{"formula": "BiCd2O2(AsO4)", "sg": "Cmc2_1, No. 36", "xc": "r²SCAN", "field gradient Vzz (Bi) [×10²¹ V/m²]": -34.2, "field gradient's asymmetry (Bi)": 0.26, "quadrupole coupling size (Bi) [MHz]": 349, "highest NQR line (Bi) [MHz]": 57.8, "field gradient Vzz (Cd) [×10²¹ V/m²]": -8.18, "field gradient's asymmetry (Cd)": 0.91}
{"formula": "Ag3AlF8 (silver aluminum fluoride)", "sg": "P1, No. 1", "xc": "HSE06", "sizes of the largest moments within atomic spheres (Ag) [μB]": 0.62, "sizes of the largest moments within atomic spheres (F) [μB]": 0.21}
{"formula": "HfMnAs (hafnium manganese arsenide)", "sg": "P2_1/m, No. 11", "xc": "r²SCAN", "net spin moment (with spin-orbit coupling) [μB per formula unit]": 0.78}
{"formula": "C16H13Cl2FN2OS", "sg": "P-1, No. 2", "xc": "r2SCAN+rVV10 shifted to the HSE06 gap", "refractive index at 589 nm (at 19° from a)": 1.67, "refractive index at 589 nm (at 36° from b)": 1.86, "refractive index at 589 nm (at 36° from c)": 2.22}
{"formula": "Sc3Co2Ge3 (scandium cobalt germanide)", "sg": "Cmcm, No. 63", "xc": "r²SCAN", "states at the Fermi level per eV per atom of its element (Sc 3d)": 0.38, "states at the Fermi level per eV per atom of its element (Co 3d)": 0.52, "states at the Fermi level per eV per atom of its element (Ge 4s)": 0.008, "states at the Fermi level per eV per atom of its element (Ge 4p)": 0.15}
{"formula": "intermetallic La3RhCu", "sg": "P2_1/c, No. 14", "xc": "r²SCAN", "formation energy [eV per atom]": -0.41}
{"formula": "NbW3S8 (niobium tungsten sulfide)", "sg": "Pmm2, No. 25", "xc": "r2SCAN+rVV10", "interband ε2 (0.5 eV)": 7.2, "interband ε2 (0.75 eV)": 5.8, "interband ε2 (1 eV)": 1.3, "interband ε2 (1.25 eV)": 0.61, "interband ε2 (1.5 eV)": 0.30, "interband ε2 (2 eV)": 3.0}
{"formula": "SrPd2Ge (strontium palladium germanide)", "sg": "Pmmn, No. 59", "xc": "r²SCAN", "resistivity times mean free path along worst axis [×10⁻¹⁶ Ω m²]": 120}
{"formula": "Cu3AuS2 (copper gold sulfide)", "sg": "R-3m, No. 166", "xc": "r²SCAN", "hole mass (in the ab plane) [m_e]": 2.0, "hole mass (along c) [m_e]": 1.2}
{"formula": "Sc2RhAl3", "sg": "R-3m", "xc": "r²SCAN", "volume [Å³ per atom]": 17.1}
{"formula": "Ir4Au2B3 (iridium gold boride)", "sg": "Amm2, No. 38", "xc": "r²SCAN", "resistivity times mean free path along worst axis [×10⁻¹⁶ Ω m²]": 45.7}
{"formula": "Ag2SbTeSe4", "sg": "C2/c, No. 15", "xc": "r²SCAN", "band centre from the Fermi level (filled shells, Te 5s) [eV]": -11.23, "electrons per atom (filled shells, Te 5p)": 3.6, "band centre from the Fermi level (filled shells, Te 5p) [eV]": -3.54, "electrons per atom (filled shells, Se 4p)": 4.5, "band centre from the Fermi level (filled shells, Se 4p) [eV]": -3.30}